Crystal; System; Theory; Remark; Mean formation energy per adsorbate (12.4 per nm², against HF(g), SiH4(g) and H2(g)) [eV]
an adlayer of SiF on Co/Si-terminated CoSi2(110); 1.21 nm² cell; r²SCAN+rVV10//rev-vdW-DF2; "not checked against measurements; at best metastable in rev-vdW-DF2"; -1.61